NaSr2RuO6 [#14], V_O^{×} defect (site 2 of 3), 40-site supercell, all Δμ = 0 relative to the elemental phases / r2SCAN / defect formation energy 0.00 eV